Compound & Symmetry & Theory & Result \\
\hline
Gd$_3$AuO$_6$ & P$\bar{1}$ & r2SCAN meta-GGA & averaged Gd self-IFC 214 N/m; averaged Au self-IFC 454 N/m; averaged O self-IFC 176 N/m \\
Mg$_2$Se$_3$O$_8$ & C2/c & r2SCAN meta-GGA & averaged Mg self-IFC 148 N/m; averaged Se self-IFC 521 N/m; averaged O self-IFC 239 N/m \\
Suzuki-type Li$_6$MgBr$_8$ & - & r2SCAN meta-GGA & averaged Li self-IFC 19 N/m; averaged Mg self-IFC 78 N/m; averaged Br self-IFC 48 N/m \\
CsSmSiS$_4$ & P2$_1$2$_1$2$_1$ & r2SCAN+rVV10 & averaged Cs self-IFC 29 N/m; averaged Sm self-IFC 129 N/m; averaged Si self-IFC 324 N/m; averaged S self-IFC 141 N/m \\
Cr(BF$_4$)F & C2/c & r2SCAN+U & averaged Cr self-IFC 227 N/m; averaged B self-IFC 587 N/m; averaged F self-IFC 206 N/m \\
BaMn2O3 & Immm & r2SCAN+U & averaged Ba self-IFC 96 N/m; averaged Mn self-IFC 148 N/m; averaged O self-IFC 120 N/m \\
GaSiO$_3$ & P$\bar{3}$1m & r2SCAN meta-GGA & averaged Ga self-IFC 270 N/m; averaged Si self-IFC 528 N/m; averaged O self-IFC 337 N/m \\
In$_2$SnO$_5$ & Pnma & r2SCAN meta-GGA & averaged In self-IFC 205 N/m; averaged Sn self-IFC 498 N/m; averaged O self-IFC 210 N/m \\
bromine monochloride & Cmcm & r2SCAN+rVV10 & averaged Br self-IFC 69 N/m; averaged Cl self-IFC 76 N/m \\
La$_3$YO$_6$ & Ia$\bar{3}$ & r2SCAN meta-GGA & averaged La self-IFC 212 N/m; averaged Y self-IFC 191 N/m; averaged O self-IFC 122 N/m \\
La2Rh3Si5 & Ibam & r2SCAN meta-GGA & averaged La self-IFC 139 N/m; averaged Rh self-IFC 155 N/m; averaged Si self-IFC 132 N/m \\
β-copper(I) tetraiodomercurate(II) & - & r2SCAN+rVV10 & averaged Cu self-IFC 47 N/m; averaged Hg self-IFC 63 N/m; averaged I self-IFC 75 N/m \\
Ga2SbP & I-42d & r2SCAN meta-GGA & averaged Ga self-IFC 145 N/m; averaged Sb self-IFC 165 N/m; averaged P self-IFC 182 N/m \\
Cu$_2$MgF$_6$ & Pnnm & r2SCAN meta-GGA & averaged Cu self-IFC 234 N/m; averaged Mg self-IFC 188 N/m; averaged F self-IFC 122 N/m \\
Ca$_5$Pt$_2$ & C2/c & r2SCAN meta-GGA & averaged Ca self-IFC 59 N/m; averaged Pt self-IFC 63 N/m \\
IrCuAl$_2$ & Cmme & r2SCAN meta-GGA & averaged Ir self-IFC 204 N/m; averaged Cu self-IFC 110 N/m; averaged Al self-IFC 168 N/m \\